First-principles data

| crystal | symmetry | functional | result |
|---|---|---|---|
| NaDyTi2O6 | R3 | PBEsol | largest longitudinal piezoelectric stress coefficient 5.05 C/m²; largest longitudinal piezoelectric strain coefficient 43.3 pC/N; largest longitudinal piezoelectric voltage coefficient 74.2 mV m/N; largest piezoelectric shear coefficient 85.0 pC/N; hydrostatic piezoelectric coefficient 21.6 pC/N; largest coupling of a longitudinal thickness vibration 28.2 % |
| Cs2ZnO2 | I4/mmm | r2SCAN | calculated band gap 2.55 eV |